Computed values

crystal & symmetry & case & theory & lattice constant a [Å] & lattice constant c [Å] & density [g/cm³] & mean distance to the nearest neighbour [Å] & shortest distance from Co to its first shell of neighbours [Å] & longest distance from Co to its first shell of neighbours [Å] \\
\hline
RhCo3Ni2Ga6 & I4/mmm, No. 139 & +1.5% equibiaxial strain in (110) & r2SCAN meta-GGA & 4.092 & 17.72 & 9.132 & 2.515 & 2.509 & 2.549 \\